First-principles data

Task: estimate the ωB97M-V//ωB97X-D3(BJ) result for gaseous Mo(OH) (name: hydroxomolybdenum) (remark: not checked against measurements).
Answer: vertical ionization energy 7.48 eV, IE_ad 7.39 eV, E(neutral) − E(anion) with both at the neutral equilibrium geometry 0.69 eV, AEA 0.74 eV and anion VDE 0.75 eV

Task: estimate the transition-state theory on RPBE//r2SCAN+rVV10 result for the reaction H(g) + Cl* → HCl(g) (abstraction by a radical) at a surface Si atom on 4H-polytype SiC(11-20) otherwise covered by H (H bonded to a neighbouring C, A = 1.07 nm² per cell) (remark: r2SCAN+rVV10 missed its lab check on barriers).
Answer: log10 of the reaction rate per free site in s⁻¹ from the gas at 1 Torr and 1100 °C 4.2, log10 of the reaction rate per free site in s⁻¹ from the gas at 1 Torr and 1350 °C 4.4 and log10 of the reaction rate per free site in s⁻¹ from the gas at 1 Torr and 1600 °C 4.6

Task: estimate the HSE06-D3(BJ)//r2SCAN+rVV10 result for a neutral Ga atom on Si's site in Si(001)-(2×1):Cl (2.36 nm² supercell) (remark: r2SCAN+rVV10 missed its lab check; its electronic state is in doubt).
Answer: E_seg(9→1), top layer, negative = favourable -0.12 eV, layer-9-to-layer-2 segregation energy, negative values favour segregation 0.02 eV, E(layer 3, between dimer rows) − E(layer 9) -0.12 eV, third-layer segregation energy under a dimer row, referenced to the ninth layer, negative if favourable 0.15 eV, E_seg, 9th → 4th layer, between dimer rows (negative if favorable) -0.08 eV and segregation energy from layer 9 to layer 4 (beneath a dimer row), negative if favorable 0.09 eV

Q: What does r2SCAN+rVV10 give for one triplet O2 molecule in porous OSG (SiCOH) with CH3/Si = 2/3 (Si27C18O45H54 cell) (diffusion bottleneck in a single cell, its center 2.96 Å from the closest atom of the guest-free glass, closest contact d(O–H) = 2.92 Å) (remark: not checked against measurements; the glass is a bond-switching model; the search can miss sites where the gas takes an electron or reacts; a lower path may be missing; the top is approximate, as no saddle converged)?
A: The ETS − E_gas for permeation (TS: highest point of the easiest path through the glass, gas: free-gas reference state) is -0.12 eV, the Ea for diffusion (highest transition state on the easiest route through the glass vs. the most stable site) is 0.08 eV and the change in the permeation barrier due to zero-point motion is 0.01 eV.

Q: What does r2SCAN-D4//ωB97X-D3(BJ) give for I atom loss from gaseous SnH3I to form SnH3 (remark: not checked against measurements)?
A: The bond dissociation energy at 0 K is 2.72 eV.

Task: estimate the ωB97M-V//ωB97X-D3(BJ) result for the gas-phase dissociation PbF3⁻ → PbF2 + F⁻ (remark: not checked against measurements).
Answer: energy change on dissociation at 0 K 3.11 eV

Task: estimate the DFT (r2SCAN) result for an interstitial vanadium atom in Si (global-minimum configuration found for each charge state) (remark: the spin is unsure).
Answer: relaxation volume at charge +1, Fermi level at the top of the valence band 6.3 Å^3, relaxation volume (charge state +1, electron reservoir at the CBM) 3.4 Å^3, change in formation energy per unit tensile biaxial strain in the (001) plane for charge state +1 with the Fermi level at the valence band maximum -48 meV/% and dE^f/dε under [110] uniaxial tension, charge state +1, EF = EV -22 meV/%

Q: What does PBE0-D3(BJ)//ωB97X-D3(BJ) give for CBr2⁺ formation from gas-phase CBr2I (e⁻ + CBr2I → CBr2⁺ + I + 2e⁻) (remark: not checked against measurements)?
A: The 0 K thermochemical limit for the reaction is 10.57 eV.

Q: What does DFT (LDA) give for HfO2 with the monoclinic P21/c structure, Mg acceptors on 9.38% of the cation sublattice, O-site vacancies (4.69%) providing charge compensation (unstressed, disorder represented by a single Hf29Mg3O61 quasirandom cell) (remark: not checked against measurements)?
A: The ε∞ (mean) is 4.75.

Task: estimate the binary-encounter-Bethe (BEB) theory on Hartree-Fock orbitals with an ωB97M-V threshold result for gaseous Cu(NEt2) (name: (diethylamido)copper) (remark: not checked against measurements; Hartree-Fock's electronic state may differ from DFT's).
Answer: maximum total EI cross section 16.3 Å² and energy of the electron-impact ionisation cross-section maximum 84 eV

Task: estimate the ωB97M-V//r2SCAN+rVV10 result for the reaction O-H* + O-ZnMe* → (O)2Zn* + CH4 (later ligand exchange; following O-H* + ZnMe2 → O-ZnMe* + CH4; the grafted Zn is bonded to one O of the surface) on amorphous SiO2 with a surface OH concentration of 4.1 per nm² (1.45 nm² supercell) (remark: r2SCAN+rVV10 missed its lab check on barriers; may be largely strain; one patch of a glass that a learned potential made).
Answer: reaction barrier 1.37 eV and Eb,rev referenced to the adsorbed products 1.42 eV

Q: What does r2SCAN+rVV10 give for the reaction Y-O + HF → Y-F + H-O of one molecule with one Y-O bond in Y2Si2O7 (amorphous) (one scissile bond of 2.41 Å picked for a low-energy TS, attacked Y centre bearing 8 O, departing O bearing 1 Si and 3 Y at 96°, 101° and 151° to the scissile bond) (remark: this method missed its lab check on reaction energies; a learned potential made the glass; other bonds change too; the search is unsure in glasses with a metal; the molecule falls apart with no barrier; the attacked bond doesn't fully break)?
A: The ΔrE relative to the infinitely separated molecule and glass, negative if exoergic is -1.69 eV.